{"compound": "Sc2S3", "space_group": "Pnma, orthorhombic", "method": "r²SCAN shifted to the HSE06 gap", "refractive index along the a axis at 589 nm": 3.13, "RI at 589 nm (along b)": 2.99, "RI at 589 nm (along c)": 2.98}
{"compound": "YTlCs2Br6", "space_group": "P21/c, monoclinic", "method": "r²SCAN+rVV10 shifted to the HSE06 gap", "589 nm refractive index along an indicatrix axis inclined at 11° to a": 1.86, "n(589 nm) at 44° from c": 1.87, "RI at 589 nm (along b)": 1.88}